Computed values

MACE-MPA-0 (machine-learned potential) predicts that monoclinic O5PbTi2 [C2] has a volume of 12.8 Å³/atom. r2SCAN meta-GGA predicts that triclinic Ca2Ge3O10Si [P-1] has a volume of 10.9 Å³/atom.